{"formula": "RbHoMgBr6", "sg": "P-31c", "xc": "r²SCAN+rVV10", "energy separation ΔE to the next valence band [eV]": 0.00}
{"formula": "AgCuCdSiS4", "sg": "I-4", "xc": "r²SCAN", "energy separation ΔE to the next valence band [eV]": 0.00}
{"formula": "Ba3GaN3", "sg": "No. 176", "xc": "r²SCAN", "energy separation ΔE to the next valence band [eV]": 0.01}
{"formula": "CaSc2S4", "sg": "Cmcm", "xc": "r²SCAN", "energy separation ΔE to the next valence band [eV]": 0.06}
{"formula": "Tl2Zr3OF12", "sg": "No. 166", "xc": "r²SCAN", "energy separation ΔE to the next valence band [eV]": 0.38}
{"formula": "C3H6ClN3O4", "sg": "No. 36", "xc": "r²SCAN+rVV10", "energy separation ΔE to the next valence band [eV]": 0.00}
{"formula": "C20H14N2O2", "sg": "P21/c", "xc": "r²SCAN+rVV10", "energy separation ΔE to the next valence band [eV]": 0.00}
{"formula": "Ta2RhIrSn2", "sg": "No. 6", "xc": "r²SCAN", "energy separation ΔE to the next valence band [eV]": 0.00}